optB86b-vdW run on SrO (P63/mmc) finished: formation energy per atom = -2.81 eV atom⁻¹; vs measured: SrO (Fm-3m): formation enthalpy = -592 kJ/mol (298 K)